DFT results

| compound | symmetry | case | theory | remark | result |
|---|---|---|---|---|---|
| Al3PAs2 | Imm2, orthorhombic | 6 GPa | GGA-PBEsol | - | volume 21 Å³ per atom |
| NbW4 | C2/m | - | GGA-PBEsol | - | mean distance from the Nb site to its 8 nearest neighbours 2.757 Å |
| InAlPSb | R3m, rhombohedral | - | SevenNet-l3i5 (machine-learned potential) | without LO-TO splitting | top optical phonon 417 cm⁻¹ |
| In2PSb | P3m1, trigonal | - | PET-OMAD-S (machine-learned potential) | - | shear modulus (Hill average) 20.45 GPa; Young's modulus (Hill average) 53.98 GPa; elastic constant C11 78.15 GPa; elastic constant C12 39.46 GPa; elastic constant C13 28.85 GPa; elastic constant C33 99.54 GPa |
| CsCl-type PdIn | - | uniaxial strain ∥ [110]: -2% | GGA-PBEsol | - | volume 17 Å³ per atom |
| BaFe2S4 | I4/m, tetragonal | uniaxial strain ∥ [001]: -1.5%, transverse dimensions constant | LDA | - | mean distance to the nearest neighbour 2.242 Å; shortest distance from Fe to its first shell of neighbours 2.084 Å; longest distance from Fe to its first shell of neighbours 2.084 Å |
| BiAlO2Te | I4mm, tetragonal | - | SevenNet-l3i5 (machine-learned potential) | - | elastic constant C11 136.8 GPa; elastic constant C12 54.64 GPa; elastic constant C13 5.25 GPa; elastic constant C33 8.86 GPa; elastic constant C44 -2.58 GPa |
| Si6CSn5 | Cm, monoclinic | uniaxial strain ∥ [100]: -1.2% | GGA-PBE | - | density of states within about 0.4 eV of the Fermi level 0.384 states/eV per atom; energy relative to the unstrained cell 0.530 meV/atom; uniaxial stress, positive in tension -0.512 GPa |
| BaSrHfZrO6 | P42/mmc, tetragonal | - | HSE | doubtful: it includes the strain energy of another functional's geometry | energy relative to the F-43m order 0.109 meV/atom |
| molybdenum disulphide | - | ultrathin sheet, in-plane strain: +4.5%, biaxial | HSE | - | calculated smallest direct gap 1.812 eV |
| Pb2SnTiO6 | R3m, rhombohedral | - | SevenNet-l3i5 (machine-learned potential) | without LO-TO splitting | top optical phonon 737 cm⁻¹ |
| PbAs2S2Te2 | R-3m, rhombohedral | - | LDA | - | volume 25 Å³ per atom |